DFT results

Compound  Case  Functional  CBM effective mass [m0]  measured
tetragonal rutile SnO2  at 1.5 GPa  GLLB-SC  0.25  SnO2 (P42/mnm) at ambient pressure: electron mass 0.3 m_e (density-of-states)